DFT results

crystal, space group, case, method, result
strontium thioaluminate, "Fddd, No. 70", at 600 K, r2SCAN, median speed of heat-carrying phonons along the highest-κ direction 2.2 km/s; median phonon scattering time for heat-carrying modes in the direction of best heat conduction 7.7 ps
RbVBr₃, "P6₃cm, No. 185", at 300 K, r²SCAN+U+rVV10, median group velocity of heat-carrying phonons along the direction of lowest thermal conductivity 1.2 km/s; median τ of heat-carrying phonons along the direction of lowest κ 2.5 ps
VSe₅, "Cmcm, No. 63", at 300 K, r²SCAN+rVV10, median group velocity of heat-carrying phonons along the direction of lowest thermal conductivity 1.5 km/s; median τ of heat-carrying phonons along the direction of lowest κ 39 ps
Cs2V4O9, P42/m, at 600 K, r²SCAN+U, median speed of heat-carrying phonons along the highest-κ direction 1.4 km/s; median phonon scattering time for heat-carrying modes in the direction of best heat conduction 0.60 ps
Ge2SiAs3, C2/m, at 600 K, r²SCAN+rVV10, median group velocity of heat-carrying phonons along the direction of lowest thermal conductivity 0.81 km/s; median τ of heat-carrying phonons along the direction of lowest κ 34 ps
CsGdTe₄, "P4/nbm, No. 125", at 300 K, r²SCAN+rVV10, median speed of heat-carrying phonons along the highest-κ direction 1.4 km/s; median phonon scattering time for heat-carrying modes in the direction of best heat conduction 10 ps
BaCu₂O₃, "Cmmm, No. 65", at 600 K, r2SCAN, median group velocity of heat-carrying phonons along the direction of lowest thermal conductivity 1.8 km/s; median τ of heat-carrying phonons along the direction of lowest κ 4.2 ps
Tb3ONSe2, C2/m, at 300 K, r2SCAN, median group velocity of heat-carrying phonons along the direction of lowest thermal conductivity 1.5 km/s; median τ of heat-carrying phonons along the direction of lowest κ 19 ps
BaNi2S4, P21/m, at 300 K, r2SCAN, median group velocity of heat-carrying phonons along the direction of lowest thermal conductivity 1.8 km/s; median τ of heat-carrying phonons along the direction of lowest κ 24 ps
wolframite-type zinc molybdate, -, at 600 K, r2SCAN, median speed of heat-carrying phonons along the highest-κ direction 2.5 km/s; median phonon scattering time for heat-carrying modes in the direction of best heat conduction 0.82 ps
InAsTe₃, "P2₁/m, No. 11", at 300 K, r²SCAN+rVV10, median speed of heat-carrying phonons along the highest-κ direction 1.2 km/s; median phonon scattering time for heat-carrying modes in the direction of best heat conduction 6.9 ps
PtSe₂O₅, "C2/c, No. 15", at 300 K, r²SCAN+rVV10, median speed of heat-carrying phonons along the highest-κ direction 1.5 km/s; median phonon scattering time for heat-carrying modes in the direction of best heat conduction 10 ps